DFT results

cyclo[CH2CH2CH2CHCH]* on Al-terminated Al3Ti(110) by detailed balance with unit sticking on rev-vdW-DF2 (remark: this method missed its lab check on binding energies) → base-10 logarithm of the desorption rate constant in s⁻¹ at 200 °C 11.0, base-10 logarithm of the desorption rate constant in s⁻¹ at 300 °C 11.8, base-10 logarithm of the desorption rate constant in s⁻¹ at 400 °C 12.3
H2S on bare TiO2 anatase (101), non-dissociative adsorption, θ = 0.86 nm⁻² by r²SCAN+rVV10 → deformation energy of the surface 0.13 eV, adsorbate contribution to the deformation energy 0.00 eV, adsorbate-surface interaction energy relative to the deformed fragments -0.88 eV, ΔEc,nl on adsorption (nonlocal dispersion term) -0.17 eV, change in zero-point energy upon adsorption 0.08 eV, maximum adsorbate vibrational wavenumber (harmonic approximation) 2617 cm-1
oxygen diffusion from below toward the θ-CuAl2(001) surface with Al termination, 1.4 O atoms/nm², from the lowest-energy site at a depth of 2.15–5 Å to the lowest-energy site within 2.15 Å below the surface by RPBE + harmonic transition-state theory on rescaled rev-vdW-DF2 geometries and vibrations (remark: not checked against measurements) → log₁₀ k (T = 200 °C, k in s⁻¹) 1.1, log₁₀ k (T = 300 °C, k in s⁻¹) 3.2, log₁₀ k (T = 400 °C, k in s⁻¹) 4.7
(2×1) phase of Cl-covered Si(001), neutral P atom on Si's site, lateral cell area of 2.36 nm² by HSE06-D3(BJ)//r²SCAN+rVV10 (remark: r2SCAN+rVV10 missed its lab check; its electronic state is in doubt) → E_seg, 9th → 6th layer (negative if favorable) 0.01 eV, segregation energy from the ninth atomic layer to the top atomic layer, with that site's Cl gone to the gas as ½ Cl2 (negative if favourable) 0.97 eV
CH3CHOH adsorbed on Mo(110) precovered with 5.3 Br per nm², 1.12 nm² cell by optB88-vdW//rev-vdW-DF2 (remark: the same calculation in rev-vdW-DF2 missed its lab check on clean surfaces; the layer rearranges into a higher form than its reference, and a lower one may exist) → formation energy referenced to gas-phase CH4, H2O and H2 1.54 eV, E_ads − E_ads(clean surface), positive if weaker 0.57 eV
first intermediate in H3PO4-induced Zr–O bond rupture in water for a Zr(OH)3–OZr(OH)3 cluster representing ZrO2, 3 further explicit waters, etchant at 1 mol/L, a path on which the metal first binds the new group; at this point: with the bond whole and a new group other than water on the metal by B3LYP-D4/C-PCM → Zr-O bond distance (bond to the leaving group) 1.997 Å
acetic acid adsorbed on hydroxylated monoclinic HfO2(-111), with 2.3 terminal OH, 2.3 bridging OH and 2.3 H2O per nm², non-dissociative adsorption, θ = 0.76 nm⁻² by HSE06-D3//r²SCAN+rVV10 (remark: not checked against measurements; at best metastable, as a reacted form is lower in r2SCAN+rVV10) → adsorption energy E_ads (negative = exothermic) -1.44 eV
β-gallium oxide (C2/m), N interstitial (N_{i}), most stable geometry for each charge state by HSE (remark: not checked against measurements) → defect relaxation volume for q = 0 10.6 Å3